| crystal | space group | system | theory | remark | result |
|---|---|---|---|---|---|
| monoclinic V<sub>2</sub>O<sub>5</sub> (001) on tetragonal HgCdTe<sub>2</sub> (100) [zincblende (110)] | - | - | r2SCAN+rVV10 | - | W<sub>sep</sub> 0.461 J m⁻²; minimum distance across the interface d<sub>min</sub> 2.33 Å; interfacial dipole energy 1.96 eV |
| Mg<sub>2</sub>Al<sub>2</sub>Se<sub>5</sub> homobilayer | - | - | r2SCAN+rVV10 | - | out-of-plane interlayer stiffness 36.8 GPa/nm; shear-mode force constant per unit area 9.60 GPa/nm; vertical gap between the layers' outermost atomic centres 3.35 Å |
| 2D heterostructure SnSe<sub>2</sub>/TiNBr | - | - | r2SCAN+rVV10 with HSE06 band edges | this method failed a lab check: barrier for holes | VBO (TiNBr relative to SnSe<sub>2</sub>) -0.431 eV |
| a-ZrO<sub>2</sub>–InTi interface | - | - | r2SCAN meta-GGA | a learned potential made the glass | metal work function after separation from the dielectric 3.55 eV; unrelaxed work of adhesion 2.16 J m⁻² |
| cubic Au (111) on rhombohedral Sb<sub>2</sub>Te<sub>3</sub> (0001) | - | - | r2SCAN+rVV10 | this method failed a lab check: work of separation | W<sub>sep</sub> 0.768 J m⁻² |
| 4H SiC (10-10) on orthorhombic Rb<sub>2</sub>PtS<sub>2</sub> (011) | - | - | r2SCAN+rVV10 | - | W<sub>sep</sub> 0.994 J m⁻²; minimum distance across the interface d<sub>min</sub> 1.89 Å; interfacial dipole energy 2.85 eV |
| Pd$_{2}$PrSi$_{2}$ | I4/mmm | (103)-oriented surface | r2SCAN meta-GGA | - | specific surface energy 1.3 J m⁻² |
| Lu/InGaP<sub>2</sub> (110) Schottky junction | - | - | r2SCAN with HSE06 band edges | this method failed a lab check: a barrier's change between two contacts on one III–V crystal; this method failed a lab check: a barrier's change between two nitrides or other such compounds on Si or Ge | n-type SBH 0.684 eV; p-type SBH 1.05 eV |
| Mn<sub>2</sub>Fe<sub>3</sub>Al<sub>3</sub> | Immm | - | r2SCAN meta-GGA | - | heat of formation -0.2 eV per atom |
| cubic Ag (110) on tetragonal CuInS<sub>2</sub> (110) | - | - | r2SCAN+rVV10 | - | minimum distance across the interface d<sub>min</sub> 2.53 Å; interfacial dipole energy -0.790 eV |
| Pnma Ru4Si3(010) on R-3 CaPtF6(01-12) | - | - | r2SCAN+rVV10 with HSE06 band edges | this method failed a lab check: a barrier's change between two metals on one substrate | n-type SBH 0.924 eV; p-type SBH 3.72 eV |
| 2D heterostructure MoS<sub>2</sub>/MoSe<sub>2</sub> | - | - | r2SCAN+rVV10 with HSE06 band edges | this method failed a lab check: barrier for holes | VBO (MoSe<sub>2</sub> relative to MoS<sub>2</sub>) 0.625 eV |
| triclinic CaGe<sub>2</sub>O<sub>5</sub> (010)/monoclinic Ta<sub>2</sub>O<sub>5</sub> (110) interface, lattice match 2 | - | - | r2SCAN+rVV10 with HSE06 band edges | - | VBO (CaGe<sub>2</sub>O<sub>5</sub> relative to Ta<sub>2</sub>O<sub>5</sub>) 0.0303 eV; CBO (CaGe<sub>2</sub>O<sub>5</sub> relative to Ta<sub>2</sub>O<sub>5</sub>) 0.0136 eV |
| I4/mmm Li2CN2(101) on P4/nmm LaOF(101) | - | - | r2SCAN+rVV10 with HSE06 band edges | - | VBO (Li<sub>2</sub>CN<sub>2</sub> relative to LaOF) 1.31 eV; CBO (Li<sub>2</sub>CN<sub>2</sub> relative to LaOF) -0.166 eV |
| cubic Co<sub>2</sub>FeAl (111) on orthorhombic YCuS<sub>2</sub> (001) | - | - | r2SCAN+rVV10 | this method failed a lab check: work of separation | W<sub>sep</sub> 1.92 J m⁻² |
| CuAu-I ordered InGaAs2 | P-4m2 | - | an estimate of the branch point (r2SCAN+rVV10) | - | branch-point energy relative to the valence band maximum 0.25 eV |